We ran DFT-r2SCAN on CuGa3As2Se2 [P-4m2] and found that its density is 5.40 g/cm^3, its energy relative to competing phases is 9 meV/atom and its cohesive energy is 3.40 eV per atom.
When CaC2-type barium dioxide is calculated with DFT-r2SCAN, the density is 5.65 g/cm^3, the energy relative to competing phases is -208 meV/atom and the cohesive energy is 4.66 eV per atom. Experiment gives it a density of 5.43 g/cm³ (tetragonal).